Simulation summary

formula & system & theory & remark & result \\
\hline
amorphous 3:1:1 indium-gallium-zinc oxide & O atom (bonded to 2 In and 1 Ga at 1.83 to 2.35 Å), defect-free, quenched sample 7 & r2SCAN & such values missed their lab check; a learned potential made the glass & electric quadrupole coupling constant C_Q of the O-17 nucleus 5.71 MHz; asymmetry η$_Q$ of the quadrupole coupling tensor 0.02 \\
amorphous ternary oxide containing indium and zinc in a mole ratio of 1 to 1 & O atom (bonded to 1 In and 3 Zn; 2.95 Å from the defect) at an O vacancy holding one H (charge -1; as H on metal; the missing O was bonded to 1 In and 2 Zn; nearest metals Zn at 1.7 Å, Zn at 1.9 Å, In at 2.1 Å, Zn at 3.3 Å and Zn at 3.5 Å) & HSE06 on r²SCAN geometries & such values missed their lab check; a learned potential made the glass; it may ionize in a larger cell; metals trap two of the electrons, and in HSE06 such forms are almost never as stable as charge +1 & electric quadrupole coupling constant C_Q of the O-17 nucleus -2.14 MHz \\